Calculated properties

the three-step Ir(MeCp)(COD)/O2/H2 process for thermal ALD of Ir on Ir(211) (doses: 10 Pa for 2 s then 100 Pa for 10 s then 100 Pa for 10 s, with 5 s purges, cod: 1,5-cyclooctadiene) was studied in a mean-field microkinetic model on r2SCAN+rVV10//rev-vdW-DF2 (worse than guessing on published processes) (remark: this model missed its lab check; every site acts as a step edge in the model; the precursor already loosens a ligand as it lands; the model has no sink for the precursor's carbon, so any that stays limits growth; no growth of Ir, with solid C favoured; that may be false, as this functional puts deposition too far uphill), where its net Ir growth per cycle (100 °C) equals 0.00 atoms/nm².